{"compound": "AsC2GaMn4", "space_group": "P-6m2", "method": "GGA-PBEsol", "D(E) averaged from about 0.2 eV below to about 0.2 eV above EF [states/eV per atom]": 0.594, "spin polarization around the Fermi energy [%]": -23.62, "maximum spin magnetic moment on a single atom [Bohr magnetons]": 1.752}
{"compound": "Cr4Al3", "space_group": "I4/mmm", "system": "-0.8% biaxial strain in the (001) plane", "method": "GGA-PBEsol", "D(E) averaged from about 0.2 eV below to about 0.2 eV above EF [states/eV per atom]": 0.514, "spin polarization around the Fermi energy [%]": -6.27, "maximum spin magnetic moment on a single atom [Bohr magnetons]": 0.770, "E_strained − E_unstrained [meV per atom]": 1.707, "average in-plane stress (tensile positive) [GPa]": -2.497}
{"compound": "SeSiW", "space_group": "P4/nmm", "method": "r²SCAN", "D(E) averaged from about 0.2 eV below to about 0.2 eV above EF [states/eV per atom]": 0.367}
{"compound": "CuLaO3", "space_group": "R-3c", "method": "TASK", "D(E) averaged from about 0.2 eV below to about 0.2 eV above EF [states/eV per atom]": 0.245}
{"compound": "Y4Li2InGa", "space_group": "R-3m", "method": "GGA-PBEsol", "D(E) averaged from about 0.2 eV below to about 0.2 eV above EF [states/eV per atom]": 0.796}
{"compound": "N5SiZr4", "space_group": "R-3m", "system": "at 2 GPa", "method": "optPBE-vdW", "D(E) averaged from about 0.2 eV below to about 0.2 eV above EF [states/eV per atom]": 0.365}
{"compound": "In2NZr6", "space_group": "P4/mmm", "system": "-0.5% uniaxial strain along [110]", "method": "GGA-PBEsol", "D(E) averaged from about 0.2 eV below to about 0.2 eV above EF [states/eV per atom]": 0.994, "E_strained − E_unstrained [meV per atom]": 0.209, "uniaxial stress (+ tensile, − compressive) [GPa]": -0.569}
{"compound": "Co6Cu2FeNi", "space_group": "Amm2", "method": "r²SCAN", "D(E) averaged from about 0.2 eV below to about 0.2 eV above EF [states/eV per atom]": 0.743, "spin polarization around the Fermi energy [%]": -62.00, "maximum spin magnetic moment on a single atom [Bohr magnetons]": 2.947}